Calculated properties

Si, nearest-neighbor Pt_{Si}–Bi_{Si} pair, charge 0, spin 1/2, about Cs symmetry, nucleus: Si with 4 Si at 2.35 to 2.36 Å, 5.6 Å from the atom with the most spin by HSE06 hybrid DFT (remark: the ground state is unsure) → net unpaired spin inside the atomic Voronoi polyhedron 0.032 electrons, s contribution to the site's PAW-sphere spin magnetisation 0.003 electrons, p-orbital spin population in the atom's PAW sphere 0.012 electrons, Nd↑ − Nd↓ in the atom's PAW sphere 0.001 electrons
ferroelectric orthorhombic HfO2, nearest-neighbor Y_{Hf}–Ta_{Hf} pair, charge +1, spin 1/2, about C1 symmetry, nucleus: Hf with 7 O at 2.08 to 2.25 Å, 2.11 Å from the atom with the most spin by DD-PBE0 on HSE06 geometries (remark: the electron may be partly the host's own) → net unpaired spin inside the atomic Voronoi polyhedron -0.010 electrons
4H-SiC (#186), vanadium atom occupying a Si lattice site paired with a P atom occupying a Si lattice site, 4H polytype, charge +1, spin 1/2, on the quasi-cubic site of Si and the quasi-cubic site of Si, about C1 symmetry, nucleus: Si with 4 C at 1.87 to 1.89 Å, 3.15 Å from the atom with the most spin by PBEsol on HSE06 geometries → net unpaired spin inside the atomic Voronoi polyhedron 0.012 electrons
rutile SnO2, Ni_{Sn} defect, charge +1, spin 1/2, about C2v symmetry, nucleus: Ni with 6 O at 1.85 to 1.93 Å, part of the defect, 1.93 Å from the atom with the most spin by r2SCAN on HSE06 geometries → net unpaired spin inside the atomic Voronoi polyhedron -0.012 electrons